Computed values

| Crystal | Space group | Case | Functional | HSE06-BTE ⟨κ_l⟩ at room temperature [W/m-K] | HSE06-BTE phonon thermal conductivity at room temperature, minimised over all directions [W/m-K] | max/min LTC anisotropy at room temperature (DFT-HSE06 + BTE) | Mode-averaged relative phonon linewidth ⟨Γ/ω⟩ (HSE06 + BTE, 300 K) [%] | Relative coherence contribution to the lattice thermal conductivity at room temperature (BTE, HSE06) [%] |
|---|---|---|---|---|---|---|---|---|
| beryllium telluride (BeTe) | F-43m, #216 | temperature: 300 | Boltzmann equation in the hybrid HSE06 | 87.15 | 87.15 | 1.00 | 0.18 | 0.24 |